{"compound": "underdense amorphous InGaZnO4 of density 5.53 g/cm³", "system": "O atom (bonded to 1 In and 2 Zn; 3.40 Å from the defect) at an O vacancy holding one H (charge -1; as H on metal; the missing O was bonded to 2 In, 1 Ga and 1 Zn; nearest metals Zn at 1.6 Å, In at 2.0 Å, In at 2.7 Å, Ga at 3.3 Å and Zn at 3.4 Å)", "method": "HSE06 on r2SCAN geometries", "remark": "such values missed their lab check; a learned potential made the glass; metals trap two of the electrons, and in HSE06 such forms are almost never as stable as charge +1; includes a lasting rearrangement of the glass", "¹⁷O quadrupolar coupling constant C_Q [MHz]": 4.91}
{"compound": "methylated amorphous SiO2 (a model of SiOCH), with 2.8 Si-CH3 and 1.4 OH per nm²", "system": "reaction C2H3O2* + H2 → AcOH + H* at a full inhibitor layer of acetic acid (bound by AcOH + OH* → C2H3O2* + H2O; 0.7 per nm²), 1.45 nm² cell", "method": "optB88-vdW//r2SCAN+rVV10", "remark": "r2SCAN+rVV10 missed its lab check on layers' densities and losses; one patch of a glass that a learned potential made; the slab may have a lower form", "activation barrier relative to the adsorbed state [eV]": 1.53, "apparent activation energy relative to the separated reactants [eV]": 1.42, "ΔE, separated reactants → adsorbed products [eV]": 0.51, "ΔEr for non-interacting reactants going to non-interacting products [eV]": 1.07, "ΔE_des (gaseous product) [eV]": 0.56}
{"compound": "a free-standing (110) film of 8 cation layers cut from monoclinic (P21/c) HfO2", "system": "with 3 H2O taken up on each face per 38 Å² cell", "method": "r2SCAN+rVV10", "remark": "not checked against measurements", "average M–OH bond length for surface OH coordinated to 3 cations [Å]": 2.26, "average Bader charge of surface OH bonded to 3 cations [e]": -0.69, "average M–H2O bond length for surface H2O coordinated to 1 cation [Å]": 2.19, "mean Bader charge of surface μ_1-H2O [e]": -0.01}
{"compound": "dissociation of SiHN(C(CH3)(NCH3))(CH3)* into SiN(C(CH3)(NCH3))(CH3)* and H* on Si-terminated IrSi(011) (b < a < c setting)", "method": "RPBE//rev-vdW-DF2", "remark": "not checked against measurements", "surface reaction energy ΔE, each adsorbate in its own cell [eV]": -0.25}
{"compound": "isolated neutral Mg–Nb diatomic system", "system": "most stable electronic state found, E = 0 for the dissociated atoms", "method": "scalar-relativistic MP2", "remark": "not checked against measurements", "energy relative to the separated atoms at R = 2.6 Å [eV]": -0.360}
{"compound": "zinc-blende GaAs", "space_group": "F-43m", "system": "Si on Ga's site next to a vacancy of As, charge 0", "method": "r2SCAN meta-GGA", "remark": "such values missed their lab check, which had only other elements; one k-point can split like atoms by about 0.3 eV", "initial-state Ga 2p core-level binding-energy shift relative to the perfect crystal, averaged over 2 atoms 2.6 Å from the defect center [eV]": 0.34, "Ga 2p binding energy shift relative to defect-free bulk in the initial-state approximation (single atom 3.3 Å from the defect centre) [eV]": 0.68, "initial-state Ga 2p core-level binding-energy shift relative to the perfect crystal, averaged over 2 atoms 4.1 Å from the defect center [eV]": 0.00, "initial-state Ga 2p core-level binding-energy shift relative to the perfect crystal (single atom 4.2 Å from the defect center, lower value of the 2 inequivalent sites at that distance) [eV]": -0.03, "initial-state ΔEB(Ga 2p) w.r.t. perfect crystal (avg. of 2 atoms at r = 4.2 Å from defect center, higher-valued of 2 site types at this r) [eV]": 0.08, "Ga 2p binding energy shift relative to defect-free bulk in the initial-state approximation (single atom 5.1 Å from the defect centre) [eV]": -0.21}
{"compound": "gas-phase dissociative ionization e⁻ + Ru(CO)3(tBu-dad) → Ru(CO)2(tBu-dad)⁺ + CO + 2 e⁻", "system": "tBu-dad: 1,4-di-tert-butyl-1,4-diazabutadiene", "method": "PBE0-D3(BJ)//ωB97X-D3(BJ)", "remark": "not checked against measurements", "thermochemical threshold Eth(0 K) [eV]": 7.37}
{"compound": "uncovered (110) face of molybdenum", "system": "surface Mo atom (bonded to 10 Mo, and to Cl and In of the adsorbate; 0.1 Å above the adsorbate-free surface's top heavy atom) beside reacted InCl3 (split into In (on Mo) and 3 × Cl (on Mo)), surface coverage 0.89 nm⁻²", "method": "r2SCAN on r2SCAN+rVV10 geometries", "remark": "other products may be lower", "atoms-in-molecules (AIM) charge on Mo in the ground state [e]": 0.17, "q_Bader(Mo) with the core hole (hole charge included) [e]": -0.27}
{"compound": "tetragonal tungsten silicide (WSi2)", "space_group": "I4/mmm", "system": "freestanding 0.46-nm-diameter nanowire oriented along the [100] direction, W2Si2 per period, 4 atoms in total", "method": "PBEsol on rescaled r2SCAN geometries", "remark": "not checked against measurements; the relaxation wasn't fully converged", "energy ΔE above the bulk crystal at T = 0 K with W metal as the reservoir for atoms in excess of stoichiometry [eV/atom]": 2.156, "0 K surface excess energy per nominal area with a metallic W reservoir for off-stoichiometric atoms [J/m2]": 2.97}
{"compound": "amorphous oxide with a metal composition of In:Ga:Zn = 4:1:1", "system": "O atom (bonded to 3 In; 3.01 Å from the defect) at an O vacancy holding one H (charge -1; as H on metal; the missing O was bonded to 3 In and 1 Zn; nearest metals Zn at 1.6 Å, In at 2.1 Å, In at 2.2 Å, In at 3.6 Å and In at 3.7 Å)", "method": "LAK on r2SCAN geometries", "remark": "such values missed their lab check; a learned potential made the glass; it may ionize in a larger cell; metals trap two of the electrons, and in HSE06 such forms are almost never as stable as charge +1; includes a lasting rearrangement of the glass; the sign means little, as η is near 1", "¹⁷O quadrupolar coupling constant C_Q [MHz]": 1.94}
{"compound": "one Mo atom on an ideal, vacancy-free hexagonal bilayer SiO2 film (free-standing)", "system": "at the saddle point for penetration through the sheet", "method": "r2SCAN+rVV10", "E_def of the sheet [eV]": 0.29}
{"compound": "clean TiC(100) surface", "system": "etch step Cl2(g) → 2 Cl (each on 1 Ti) (Cl2 breaking its Cl-Cl bond), simulation cell with a 1.21 nm² cross-section parallel to the surface", "method": "rev-vdW-DF2//r2SCAN+rVV10", "remark": "not checked against measurements", "ΔE from the separated reactants to the product [eV]": -2.40}